Crystal; Symmetry; System; Functional; Remark; Result
gas-phase dissociation Mo(NCMe)2 → Mo(NCMe) + MeCN; -; NCMe: acetonitrile; r2SCAN-D4//ωB97X-D3(BJ); not checked against measurements; bond dissociation energy at 0 K 1.91 eV
V_Si near the SiO₂/4H-SiC(11̄00) interface; -; 4H-SiC side of interface 1, depth 3.7 Å, site with 4 C neighbors; HISS; "one site in one model; one charge is only metastable; the same calculation in HSE06 missed its lab check"; transition level above valence band of 4H-SiC (-3/-4) 3.79 eV
monoclinic hafnium oxide; -; (Nb_Hf–La_Hf) defect complex, most favourable atomic arrangement for each defect charge; DD-r2SCAN; "the supercell may bias an open shell's anisotropy; not checked against measurements"; "slope of the formation energy with tensile biaxial strain in the (001) plane (charge +1, Fermi level at the valence band top) -148 meV/%; slope of the formation energy with tensile strain under uniaxial stress along [100] (charge +1, Fermi level at the valence band top) 13 meV/%"
a Ga dangling bond (backed by three N) with added SH near the interface of Al2SiO5 on GaN(0001); -; 0.8 Å into the GaN from interface 1, the Ga face, (0001), of GaN against Al2SiO5; HSE06 hybrid DFT; "one site in one model; its depth differs with its charge"; "net spin moment (charge state +1) 1 μB; largest Hirshfeld spin of one atom, on S (charge state +1) 0.54 μB"
P on Si's site with added H near the interface of SiO2 on Si(001) (model 3); -; 0.3 Å into the Si from interface 1; r2SCAN meta-GGA; "one site in one model; shallow levels aren't counted; the passivant doesn't stay bonded at the defect"; stable charge across the gap of Si 0.00 e
TaB2; P6/mmm; Li migration by the vacancy mechanism, on Ta's site, paired with a vacancy of Ta; RPBE on r2SCAN geometries; not checked against measurements; solute-vacancy binding energy (positive if they attract) -0.01 eV
the reaction cyclo[C(CH3)N(CH3)SiHN(CH3)]* → SiHN(C(CH3)(NCH3))(CH3)* on Co(0001); -; -; harmonic transition-state theory on optB88-vdW//rev-vdW-DF2; "the same calculation in rev-vdW-DF2 missed its lab check on barriers; DFT didn't follow the whole path"; "log10 of the forward rate constant in s⁻¹ (200 °C) 10.1; log10 of the forward rate constant in s⁻¹ (300 °C) 10.6; log10 of the forward rate constant in s⁻¹ (400 °C) 11.0; log10 of the backward rate constant in s⁻¹ (300 °C) 9.4"
amorphous oxide with a metal composition of In:Ga:Zn = 3:1:1; -; "O atom (bonded to 3 In and 1 Ga; 2.87 Å from the defect) at an O vacancy (charge +2; the missing O was bonded to 3 In; nearest metals In at 2.2 Å, In at 2.5 Å, In at 3.1 Å, Ga at 3.5 Å and In at 3.5 Å)"; HSE06 on r2SCAN geometries; "such values missed their lab check; a learned potential made the glass"; quadrupole coupling C_Q of ¹⁷O -3.29 MHz
amorphous SiO2 with 4.1 OH per nm²; -; band of the O-H stretch of weakly hydrogen-bonded OH bonded to Si (2 modes per cell) at the reacting site before the step O-H* + O-HfBr3* → (O)2HfBr2* + HBr (earlier: HfBr4 binds at O-H and loses Br as HBr), 1.5 nm² cell; rev-vdW-DF2; "not checked against measurements; one small patch, and a learned potential made the glass"; infrared intensity (per cell, field normal to the surface) 260 km/mol
substitutional Rh impurity at a lattice site 3.1 Å beneath the (100) surface of W; -; -; rev-vdW-DF2; this method missed its lab check on pure metals; "substitution energy (Rh taken from solid Rh, W returned to solid W) 0.95 eV; segregation energy (from the like site 4.6 Å deep, negative if this site is favored) 0.27 eV"
single Ir adatom at a square-microfacet (A-type) step on the Re(0001) surface; -; -; transition-state theory on r2SCAN+rVV10; "this method missed its lab check on barriers; the prefactor is assumed, and may be tenfold off"; "rate per path of descending the step by exchange (25 °C) 3.4 s⁻¹; rate per path of descending the step by exchange (100 °C) 840 s⁻¹; rate per path of descending the step by exchange (250 °C) 440000 s⁻¹; rate per path of descending the step by exchange (400 °C) 1.4e+07 s⁻¹"
substitutional chlorine impurity (Cl_O) in an amorphous oxide of Ga and Zn in the atomic ratio 1:2; -; at an O position whose bonds measured 1.86 and 1.88 Å to Ga and 1.96 Å to Zn before the defect was introduced; HISS; "a learned potential made the glass; not checked against measurements; one site in one model; includes a lasting rearrangement of the glass"; transition level below conduction band (+1/-1) -0.03 eV
an extra Sb atom in amorphous SiBCN with 8% H; -; mean over cells' lowest sites; DD-PBE0 on r2SCAN geometries; "not checked against measurements; the glass is a bond-switching model; the guest binds to a flaw of the glass in some cells; charge or spin leaves the guest in some cells; an electronic state is unsure"; "transition level above valence band (+3/+1) 1.53 eV; transition level above valence band (0/-1) 2.68 eV"
HfZrO₄ (HZO); No. 7; (Y_Hf–W_Hf) defect complex, polar orthorhombic phase, Hf and Zr in alternate (001) planes, charge 0, spin 1/2, about C1 symmetry, nucleus: O with 1 W at 1.89 Å, 1 Zr at 2.21 Å and 1 Y at 2.35 Å, 1.89 Å from the atom with the most spin; r2SCAN on HSE06 geometries; -; "quadrupole coupling eQVzz/h of ¹⁷O 3.66 MHz; net spin on the atom (in its Voronoi cell) 0.069 electrons"
polar orthorhombic (Pca21) Hf0.5Zr0.5O2 with Ba on 3.12% of the cation sites and compensating vacancies on 1.56% of the O sites; -; clamped to the polar phase's (111) plane at 0% biaxial strain, in its own lowest orientation, one quasi-random Zr16Hf15BaO63 cell; r2SCAN+rVV10; -; "volume per cation site 33.80 Å³; mean in-plane stress (positive if tensile) -0.2 GPa"
amorphous oxide with a metal composition of In:Ga:Zn = 3:1:2; -; "O atom (bonded to 1 In, 1 Ga and 2 Zn; 3.87 Å from the defect) at interstitial H (charge -1; as H on metal; nearest metals Ga at 1.7 Å, In at 1.9 Å, In at 2.3 Å, Zn at 3.2 Å and Ga at 3.5 Å)"; HSE06 on r2SCAN geometries; "such values missed their lab check; a learned potential made the glass; usually not the lowest form at this charge"; quadrupole coupling C_Q of ¹⁷O 2.20 MHz